Calculated properties

formula & symmetry & system & theory & result \\
\hline
CoNi7B4 & Amm2 & +2% uniaxial strain along [001] & DFT (PBEsol) & net magnetization 0.04 Bohr magnetons per atom \\
Pt$_{4}$CoAl$_{5}$ & P4/mmm, no. 123 & - & SevenNet-0 (machine-learned potential) & ΔE$_{f}$ -0.90 eV atom⁻¹ \\